formula	space group	method	atomic volume [Å³ per atom]
monoclinic Pb₃SnSSe₃	Cm	PET-MAD-S 1.6 (machine-learned potential)	28